Calculations on Lu2MoO6 (space group #121) with PET-OMAD-S (machine-learned potential) yield a volume per atom of 13.6 Å3/atom.
With r²SCAN, we obtain for FePt2Zn (space group #47) (parallel spins) a N(E) within ~0.4 eV of EF of 0.432 states/eV per atom, a spin polarisation of the electronic states near the Fermi level of -49.62 % and a highest spin magnetic moment among all atomic sites of 3.372 μ_B.
Calculations on Gd2Zr2O7 (space group C2/m) with SevenNet-0+D3(BJ) (machine-learned potential) yield a formation energy of -3.41 eV per atom.
With HISS, we obtain for Lu2CCl2 (space group #164) (lattice parameters set to Sc2CCl2 values) a me* of 0.39 m0.
Calculations on Ni5Co2Sn (space group #139) with vdW-DF-cx yield a magnetization M of 0.61 μ_B/atom.
Calculations on C6H8Al2O4 (space group P-1) with DD-r2SCANH yield a calculated lowest direct band-gap energy E_dir of 5.966 eV.
With SevenNet-0 (machine-learned potential), we obtain for Mo12IrRh3 (space group #202) a GH of 71.48 GPa, a Young's modulus (Voigt–Reuss–Hill average) of 197.3 GPa, an elastic stiffness constant C11 of 447.6 GPa, an elastic stiffness constant C12 of 188.7 GPa, an elastic stiffness constant C44 of 46.94 GPa and a Poisson's ratio (Hill) of 0.380.
With rVV10, we obtain for Mn2Rh3Ge (space group P-3m1) (at 3 GPa) a magnetization M of 1.50 μ_B/atom.
With PBEsol, we obtain for V5W3Pd4 (space group I4mm) (I4mm order with 67% unlike pairs) a volume per atom of 14.2 Å3/atom.
Calculations on ordered In0.8Ga0.2P0.8As0.2 (space group #119) with PBEsol (remark: without LO-TO splitting) yield a highest optical phonon frequency at Γ of 333 cm-1.
Calculations on Nb5In11 (space group #99) with PBEsol yield a volume per atom of 20.0 Å3/atom.
Calculations on YLuAu4O8 (space group #82) with r²SCAN yield a formation energy of -1.48 eV per atom.
Calculations on Ta2TiMoSi4 (space group #25) (uniaxial strain ∥ [010]: +1%) with LDA yield a volume per atom of 14.8 Å3/atom.
With r2SCAN+D3(BJ), we obtain for ordered PtS0.25Se1.5Te0.25 (space group #156) a calculated electronic band gap of 0.00 eV.
With PBEsol, we obtain for Sc5GaN6 (space group #12) (biaxially strained by +3% in the (001) plane) a volume per atom of 11.5 Å3/atom.
With rev-vdW-DF2, we obtain for MoSeTe (space group #6) ((001) biaxial strain, ε∥ = -1.5%, ε⊥ = 0) a N(E) within ~0.4 eV of EF of 0.326 states/eV per atom, an E_strained − E_unstrained of 6.382 meV atom⁻¹ and a mean in-plane normal stress in the tension-positive convention of -2.888 GPa.
Calculations on zinc-blende gallium antimonide (biaxially strained by -2.4% in the (001) plane) with r²SCAN yield a volume per atom of 28.0 Å3/atom.
With PBEsol, we obtain for ScMnGe (space group #129) a magnetization M of 0.71 μ_B/atom.
With r²SCAN, we obtain for K3Mg2F7 (space group #139) a directionally averaged hole effective mass (harmonic mean) of 3.522 m0.
Calculations on LaCN2Cl (space group #11) ((001) biaxial strain, ε∥ = -3.6%, ε⊥ = 0) with revTPSS (remark: doubtful) yield a directionally averaged hole effective mass (harmonic mean) of 0.914 m0.
Calculations on C4Br2F6Te (space group #15) (pressurized to 1.5 GPa) with CAM-B3LYP+SOC yield a calculated electronic band gap of 6.23 eV.
Calculations on MgSc2SiN4 (space group #121) (lattice parameters set to MgGa2SiN4 values) with r²SCAN yield a bulk modulus of 241 GPa.
Calculations on MgSnS2 (space group #25) with LDA (remark: doubtful: it includes the strain energy of another functional's geometry) yield a relative energy E_rel (reference: Pmmm ordering) of 10.97 meV atom⁻¹.
Calculations on AuGaSTe (space group #9) with r²SCAN yield a directionally averaged hole effective mass (harmonic mean) of 0.550 m0, a GH of 14.53 GPa, a Young's modulus (Voigt–Reuss–Hill average) of 36.94 GPa, a Poisson's ratio (Hill) of 0.271 and a speed of sound (longitudinal, polycrystalline) of 2.620 km s⁻¹.